The initial uptake of HfCl4 with no inhibitor on TiN(100) (bare) versus OH-terminated a-SiO2 at 4.1 per nm² (at 10 Pa precursor) was studied in transition-state theory on rev-vdW-DF2//r2SCAN+rVV10 (no better than guessing on published processes) (remark: this method missed its lab check on sticking probabilities; first steps on ideal surfaces, not a film's selectivity; one patch of a glass that a learned potential made; the slab has a lower form; this approach missed its lab check on selectivity; uptake on TiN(100) may be too high), where its decades of uptake selectivity, TiN(100) over SiO2, at 150 °C equals 0.1, its decades of uptake selectivity, TiN(100) over SiO2, at 250 °C equals 0.4 and its decades of uptake selectivity, TiN(100) over SiO2, at 350 °C equals 1.0.